Task: estimate the r2SCAN meta-GGA result for an isolated Cl solute atom in rock-salt MnN (Fm-3m, #225).
Answer: enthalpy of solution of Cl substituting for N 1.50 eV, N-site substitutional solution enthalpy of Cl at solute saturation 3.64 eV and ΔV per Cl-for-N substitution 14.8 Å3